Simulation summary

Calculations on an O vacancy (charge 0; 5.2 Å into the amorphous HfO2 from the interface; nearest its centre are Hf at 2.0 Å, Hf at 2.1 Å and Hf at 2.2 Å) in a stack of a-HfO2/ML-WS2 with PBEsol on HSE06+D3(BJ) geometries (remark: atoms' shifts narrowly missed their lab check; one small model of the interface) yield a Hf 4f ΔBE due to the defect (initial state, single atom, r = 2.0 Å from the defect centre) of -0.24 eV, a Hf 4f ΔBE due to the defect (initial state, single atom, r = 2.1 Å from the defect centre) of -0.24 eV, a Hf 4f ΔBE due to the defect (initial state, single atom, r = 2.2 Å from the defect centre) of -0.12 eV, a Hf 4f ΔBE due to the defect (initial state, single atom, r = 2.3 Å from the defect centre) of -0.21 eV, an O 1s ΔBE due to the defect (initial state, single atom, r = 2.3 Å from the defect centre) of 0.16 eV and a defect-induced O 1s core-level binding energy shift (initial-state approximation, mean of 2 atoms at 2.5 Å from the defect centre) of 0.14 eV.